According to DFT (PBEsol), ZrPd5Ga in P4/mmm has an E_f of -0.74 eV/atom. According to DFT (PBEsol), rhombohedral InSc3O6 in R-3 has an E_f of -3.04 eV/atom.